Calculated properties

RPBE//rev-vdW-DF2 run on the reaction AlH3Cl* → AlH2Cl* + H* on Al/Co-terminated CoAl(110) (remark: this method puts whole depositions too far uphill) finished: reaction energy at infinite separation of the adsorbed species = -0.93 eV
r²SCAN+rVV10//rev-vdW-DF2 run on Ta(NH3)Cl4* isomerization to Ta(HCl)(NH2)Cl3* on ε-TaN(10-11) (N termination) (remark: this method puts whole depositions too far uphill) finished: reaction energy at infinite separation of the adsorbed species = 1.01 eV
rev-vdW-DF2 run on the reaction CH2CH* → CH2C* + H* on W(110) (remark: not checked against measurements) finished: reaction energy at infinite separation of the adsorbed species = -0.20 eV
optB88-vdW//rev-vdW-DF2 run on SiBrCH3* dissociation to CH3* + SiBr* on Mo3Si(110)-Si (remark: not checked against measurements) finished: reaction energy at infinite separation of the adsorbed species = 0.33 eV
r²SCAN+rVV10//rev-vdW-DF2 run on decomposition of adsorbed cyclo[C(CH2CH3)(SiI)CHCHCHCH] to surface-bound ethylcyclopentadienyl and SiI on the ruthenium/silicon-terminated (110) face of CsCl-structured RuSi (remark: not checked against measurements) finished: reaction energy at infinite separation of the adsorbed species = 0.08 eV
RPBE//r²SCAN+rVV10 run on β-ZrF4(100) decorated with a single ZrF4 unit, ligand transfer F* + Hacac → acac* + HF, which hands acac to the added Zr atom (originally bonded to 6 F), 1.54 nm² cell (remark: not checked against measurements; a surface atom is also pulled from its site) finished: energy of reaction between the separated reactants and the separated products = -0.35 eV, energy change from the separated reactants to the products as adsorbed, desorption not included = -0.39 eV, energy to desorb the gaseous product = 0.04 eV
RPBE//rev-vdW-DF2 run on the reaction Ru(CH3C(O)CHC(CH2)O)(acac)* → Ru(acac)* + CH3C(O)CHC(CH2)O* on Ru(0001), acac: acetylacetonate (remark: this method puts whole depositions too far uphill) finished: reaction energy at infinite separation of the adsorbed species = -0.86 eV
r²SCAN+rVV10//rev-vdW-DF2 run on the reaction ring-C6* → chain-C6* on Mo(321), chain-C6: a chain of bare carbon atoms, ring-C6: a ring of bare carbon atoms (remark: not checked against measurements) finished: reaction energy at infinite separation of the adsorbed species = -1.69 eV
rev-vdW-DF2//r²SCAN+rVV10 run on hydroxylated monoclinic HfO2(-111), with 2.3 terminal OH and 2.3 bridging OH per nm², reaction O-H* + SiMe3(NMe2) → O-SiMe3* + HNMe2 (first ligand exchange), 1.31 nm² cell (remark: not checked against measurements; other bonds change too) finished: E(separated products) − E(separated reactants) = -0.95 eV, E_rxn with the gaseous product still adsorbed, relative to the separated reactants = -1.24 eV, desorption energy of the volatile product = 0.29 eV
RPBE//rev-vdW-DF2 run on C2H5* → C2H4* + H* on the Si-terminated NbSi2(10-12) surface (remark: not checked against measurements) finished: reaction energy at infinite separation of the adsorbed species = 0.39 eV
rev-vdW-DF2//r²SCAN+rVV10 run on methylated a-SiO2 representing SiOCH, with surface densities of 2.8 nm⁻² for Si-CH3 and 1.4 nm⁻² for OH, reaction O-H* + Hf(MeCp)2Me(OMe) → O-Hf(MeCp)2(OMe)* + CH4 (Hf(MeCp)2Me(OMe) = methoxo(methyl)bis(methylcyclopentadienyl)hafnium), 1.45 nm² cell (remark: not checked against measurements; one patch of a glass that a learned potential made; the slab may have a lower form) finished: final-state energy with products adsorbed, relative to reactants at infinite separation = -2.55 eV, E(separated products) − E(separated reactants) = -2.38 eV, ΔE_des (gaseous product) = 0.17 eV
rev-vdW-DF2 run on surface reaction BHN(C(CH3)(NCH3))(CH3)(ads) → Me-amd(ads) + BH(ads) on Rh(111), Me-amd: N,N'-dimethylacetamidinate (remark: not checked against measurements) finished: reaction energy at infinite separation of the adsorbed species = 0.43 eV